Calculated properties

crystal, symmetry, method, largest atomic moment [μB], magnetisation [T]
Fe2 Li2 O9 Os2, "P-3c1, #165", DFT-r2SCAN, 3.72, 0.92